Simulation summary

HSE06 on r2SCAN+rVV10 geometries gives a free-standing Hf0.5Zr0.5O2 slab (parent phase: monoclinic P21/c, orientation: (010), cation layers: 6) (Hf and Zr in alternate planes, at +3% biaxial strain, bare) (remark: not checked against measurements; the k-mesh can miss a band edge) an electron affinity (from the bulk band edge, mean of both faces) of 3.45 eV.